First-principles data

| compound | space group | case | theory | remark | result |
|---|---|---|---|---|---|
| Zr-W-Mo compound ZrWMo | Imma, no. 74 | (011) surface, outermost layer Zr, subsurface W | r²SCAN | - | E_vac − EF 3.5 eV |
| Ag2MgGaF7 weberite | - | (110) surface, outermost layer a half-occupied layer of F, subsurface F and F, from the bulk band edges | r²SCAN | - | valence band maximum below the vacuum level 6.8 eV |
| SrSbS2F | P-1, no. 2 | antimony-on-strontium antisite defect (SbSr), Wyckoff position 2i (0.23, 0.48, 0.11), at the chemical potential limit that most favours the defect | r2SCAN+rVV10 with HSE06 band edges | - | formation energy at the VBM for charge state +1 -0.27 eV; formation energy at the VBM for charge state -1 3.00 eV |
| V2Se3 | P21/m | Se and V on each other's sites, charge: 0 | r²SCAN | ends as another defect, in which an exchanged atom lies far from the site that it was given | formation energy of a close antisite pair 6.48 eV |
| monoclinic Ga2O3 | - | fluorine-germanium pair (FO–GeGa) | PBE0 | - | transition level ε(2+/0) measured from the VBM 4.07 eV |
| MgSnP2 | I-42d | Sn vacancy | r2SCAN with HSE06 band edges | further charges may be stable | PL band width W(300 K) for electron capture by the +1 state 0.41 eV |
| CsCl-type TaW | - | Si at infinite dilution | r²SCAN | it replaces W; with a chemical potential of -0.18 eV for the replaced atom | heat of solution ΔH_sol from the pure element -0.68 eV |
| RbNa2BO3 | Pmmn | - | r2SCAN with HSE06 band edges | only lower bounds | p-type doping limit above the VBM -0.43 eV; n-type doping limit (E_CBM − EF) 0.71 eV |
| ordered Mg0.75Cd0.25S | P-43m, no. 215 | (110) surface, outermost layer Mg2S2, subsurface MgCdS2, from the bulk band edges | r²SCAN | - | valence band maximum below the vacuum level 6.6 eV |
| Sr1.5Ba0.5Ti6O13 | C2/m | random alloy | HSE06 | - | theoretical VBM–CBM gap 1.4 eV |
| L10 NiPt | P4/mmm | dilute Si solute | r²SCAN | it replaces Ni; with a chemical potential of -0.16 eV for the replaced atom | heat of solution ΔH_sol from the pure element -1.53 eV |
| Tm-Ir compound Tm3Ir | Pnma, no. 62 | (010) surface, outermost layer Tm, subsurface TmIr | r²SCAN | - | surface formation energy 1.1 J/m² |
| KVO2(SO4)·3H2O | P21, no. 4 | (010) surface, outermost layer a half-occupied layer of H, subsurface OH, K, O, O, H, O, O, VS, O, O, O2H2, 2 H and OH and, on the other side, outermost layer a half-occupied layer of H, subsurface O2H2, O, O, VS, O, O, H, O, O, K, OH, 2 H and O2H2 | r²SCAN | - | average surface formation energy 0.35 J/m²; half the trace of the mean surface stress tensor (tensile positive) -0.1 N/m |
| Nb2PS10 | P21212, no. 18 | (010) surface, outermost layer S, subsurface 4 S, from the bulk band edges | HSE06 | - | EA 4.1 eV |
| wurtzite-stannite Cu2CdSiS4 | - | lithium substituting for cadmium (LiCd), in the growth environment that most promotes this defect | r2SCAN with HSE06 band edges | - | formation energy for EF in the middle of the band gap -0.22 eV |
| corundum-type Mg4Ta2O9 | P-3c1, no. 165 | oxygen-site vacancy (VO), 6f position, fractional coordinates 0.29, 0, 0.25 | HSE06 | further charges may be stable | ZPL position for hole capture by a center of charge +1 3.41 eV; relaxation energy for hole capture in charge state +1 1.34 eV; average phonon energy ⟨ħω⟩ for hole trapping at a defect of charge +1 58 meV; lower bound on the Huang–Rhys factor S for hole capture in charge state +1 23.0; classical nonradiative hole-trapping barrier (defect charge +1 before capture) 0.79 eV; vertical emission energy for radiative hole capture by the +1 state 2.07 eV |